When a (010) slab of NiPd5GeSi2 [Amm2] (16.9 Å thick film) is calculated with HSE06, the electron work function is 4.63 eV.

When Ag substituting for W in WAlO4 [C2/m] (1 in 8) is calculated with TPSS, the total spin moment m_s of the cell is 1 Bohr magnetons and the largest local magnetic moment (spin contribution) is 0.470 Bohr magnetons.

We ran HSE06 on a (100) slab of CrRb2Cl4 [I4/mmm] (5.0 Å thick film) and found that its EA is 2.77 eV.

When zirconium on the lead site (6-fold site) in minium (Pb3O4) (1-in-12 replacement) is calculated with HSE06, the substitutional energy is -7.92 eV.

When BiIn5Mg2 [Pbam] is calculated with PET-MAD-S 1.6 (machine-learned potential), the minimum optical phonon frequency ω_min at the Γ point (imaginary modes negative) is 14.62 cm⁻¹.

We ran rev-vdW-DF2 on ordered Mg2Al0.5Ga1.5S5 [Cm] and found that its CBM effective mass is 0.23 m_e.

We ran vdW-DF-C09 on a (10-11) slab of Sn4Rh3 [R-3m] (10.5 Å thick film) and found that its N(E) within ~0.2 eV of E_F is 0.571 states/eV per atom.

When chlorine on the oxygen site (site 3 of 3) in CrLa2O6 [C2/c] (1-in-24 replacement) is calculated with HSE06, the substitutional energy is 1.24 eV.

When In4Al2N3AsP2 [R3] is calculated with PET-OMat-S (machine-learned potential), the Debye temperature Θ_D from the average sound velocity is 286.3 K.

We ran HSE06 on a film with its surfaces parallel to the (100) planes of InZnAu4Sr (about 7 Å thick, with silver in place of the outermost gold) and found that its N(E) within ~0.2 eV of E_F is 0.295 states/eV per atom.

We ran rev-vdW-DF2 on a neutral P interstitial in In3N2P [P1] (24-atom cell, from the pure elements) (remark: doubtful: it includes the strain energy of another functional's geometry) and found that its defect formation enthalpy ΔH_f is 2.40 eV.

When the (11-20) surface of RbLiSnF6 [P312] (8.1 Å film) is calculated with PBEsol, the surface energy per unit area is 0.67 J m-2.

When a (11-20) slab of GaCuPdBa [R3m] (8.7 Å thick film) is calculated with r2SCAN, the electron work function is 2.99 eV.

We ran HSE06 on the (010) surface of Hf2Mo3Ge4 [P21/c] (10.2 Å film) and found that its N(E) within ~0.2 eV of E_F is 0.320 states/eV per atom.

When a (11-20) slab of CuSrAs [P-6m2] (4.2 Å thick film) is calculated with PBEsol, the surface energy per unit area is 0.94 J m-2.

We ran rVV10 on a two-dimensional (2D) nanosheet of MgB2F8 [C2/m] (1-layer slab) and found that its energy of cleavage is 0.27 J m-2.